DFT results

low quartz (silicon(IV) oxide), fluorine-vacancy pair (F_O–Va_Si), charge -2, spin 1/2, about C1 symmetry, nucleus: O with 2 Si at 1.61 to 1.81 Å, part of the defect, 3.88 Å from the atom with the most spin
functional: PBEsol on HSE06 geometries
remark: HSE06, which gave the structure, may spread the hole too far
¹⁷O A_iso: 0.03 MHz
¹⁷O anisotropic HFCC A_aniso (A∥ = A_iso + 2A_aniso): -0.14 MHz
¹⁷O quadrupole coupling constant: -3.98 MHz
Voronoi spin population of the atom: 0.000 electrons